First-principles data

Formula & Symmetry & System & Method & Density of states N(E) averaged over approximately E$_F$ ± 0.4 eV [states/eV per atom] \\
\hline
BaPtCu & #187 & Ni substitutional on Pt (Ni$_\text{Pt}$), site fraction 1/8 & r2SCAN+rVV10 & 0.431 \\